Simulation summary

DFT-PBEsol gives Cl at O's lattice site in an m-HfO₂(010) stack between W(110) electrodes (d = 1.9 Å from the electrode's outermost plane, interface 1, 1 Hf + 2 W coordination, 9.4×10¹³ cm^-2) (remark: one site in one model; includes another atom's leaving its site) a Bader electrons gained by the electrode from the defect of 0.26 and a Bader charge of the Cl atom of -0.75 e.

DFT-HSE06 predicts that V_O in TiN(001)/a-HfO₂/TiN(001) with 5.2 additional O/nm² (d = 2.1 Å from the electrode's outermost plane, interface 2, 2 Hf + 1 Ti coordination, 8.6×10¹³ cm^-2) (remark: one site in one model; includes another atom's leaving its site) has a Bader electrons gained by the electrode from the defect of 0.81.

DFT-r2SCAN predicts that H on O's site in a stack of orthorhombic Hf0.5Zr0.5O2 between TiN(111) electrodes (0.9 Å from the electrode's outer plane at interface 1, at a site bonded to 3 Ti + 1 Zr, 6.3×10¹³ per cm²) (remark: one site in one model) has a Bader electrons gained by the electrode from the defect of 0.39, a d_min of the H atom (bond to Ti) of 2.01 Å and a Bader charge of the H atom of -0.78 e.

DFT-HSE06 gives V_O in Mo(110)/a-Al₂O₃/Mo(110) (d = 2.5 Å from the electrode's outermost plane, interface 2, 2 Al + 1 Mo coordination, 8.9×10¹³ cm^-2) (remark: one site in one model) a Bader electrons gained by the electrode from the defect of 0.38.